DFT results

Crystal & Case & Functional & Remark & ΔE_seg of Si from the film centre (favourable if < 0) [eV per Si] \\
\hline
isolated slab with 6 metal-atom layers built from bulk P42/nmc Hf0.5Zr0.5O2 in the (101) orientation & indexed on a 3.6 × 3.6 × 5.2 Å cell, Hf and Zr in alternate planes, 1×2 cell, bare, doped with 1 Si for Hf per 90 Å² cell, dopants in the outermost cation layer at the face with the lower vacuum level before doping & r²SCAN+rVV10 & this method missed its lab check & -0.240 \\